## 3C-SiC:Sn (F-43m, [Sn] = 1.5×10²¹ cm⁻³, 3.12% of Si sites), periodic array of neutral dopants, at the undoped r2SCAN lattice
r²SCAN results
remark: not checked against measurements
average linear lattice strain if the cell were allowed to relax: 0.497 %
(Δa/a)/N_dopant: 3.29 Å³
theoretical ΔE_g from dopant-induced strain only: 0.010 eV

## Si-doped GaAs (F-43m, 6.9×10²⁰ cm⁻³, 3.12% of As sites substituted), periodic array of neutral dopants, at the undoped r2SCAN lattice
r²SCAN results
average linear lattice strain if the cell were allowed to relax: -0.032 %
(Δa/a)/N_dopant: -0.47 Å³

## P63mc phase of ZnO incorporating 1.2×10²¹ Cd atoms per cm³ in place of 2.78% of its Zn atoms, periodic array of neutral dopants, at the undoped r2SCAN lattice
r²SCAN results
remark: not checked against measurements
average linear lattice strain if the cell were allowed to relax: 0.292 %
c-axis lattice strain upon cell relaxation: 0.259 %
lattice strain perpendicular to the c axis upon cell relaxation: 0.309 %
(Δa/a)/N_dopant: 2.48 Å³
theoretical ΔE_g from dopant-induced strain only: -0.012 eV

## ZnO (P63mc) with B on 2.78% of the Zn sites (1.2×10²¹ cm⁻³), periodic array of neutral dopants, at the undoped r2SCAN lattice
r²SCAN results
remark: not checked against measurements
average linear lattice strain if the cell were allowed to relax: -0.486 %
c-axis lattice strain upon cell relaxation: -0.411 %
lattice strain perpendicular to the c axis upon cell relaxation: -0.523 %
(Δa/a)/N_dopant: -4.13 Å³
theoretical ΔE_g from dopant-induced strain only: 0.020 eV

## Br-doped 2H-MoSe₂ (P63/mmc) with 1.56% of Se sites substituted (5.0×10²⁰ cm⁻³), bulk layered crystal, periodic array of neutral dopants, at the undoped r2SCAN+rVV10 lattice
r2SCAN+rVV10 results
remark: not checked against measurements; rough, as the carriers share unlike valleys
average linear lattice strain if the cell were allowed to relax: -0.030 %
c-axis lattice strain upon cell relaxation: -0.063 %
lattice strain perpendicular to the c axis upon cell relaxation: -0.014 %
(Δa/a)/N_dopant: -0.59 Å³
theoretical ΔE_g from dopant-induced strain only: -0.003 eV

## 3C-SiC (F-43m) with Sb on 0.926% of the Si sites (4.5×10²⁰ cm⁻³), periodic array of neutral dopants, at the undoped r2SCAN lattice
r²SCAN results
remark: not checked against measurements
average linear lattice strain if the cell were allowed to relax: 0.127 %
(Δa/a)/N_dopant: 2.85 Å³
theoretical ΔE_g from dopant-induced strain only: 0.002 eV

## GaAs (F-43m) with S on 6.25% of the As sites (1.4×10²¹ cm⁻³), periodic array of neutral dopants, at the undoped r2SCAN lattice
r²SCAN results
remark: rough, as the carriers share unlike valleys
average linear lattice strain if the cell were allowed to relax: 0.189 %
(Δa/a)/N_dopant: 1.38 Å³

## Si (Fd-3m) doped with 0.463 at.% substitutional Bi (2.3×10²⁰ cm⁻³), periodic array of neutral dopants, at the undoped r2SCAN lattice
r²SCAN results
average linear lattice strain if the cell were allowed to relax: 0.102 %
(Δa/a)/N_dopant: 4.43 Å³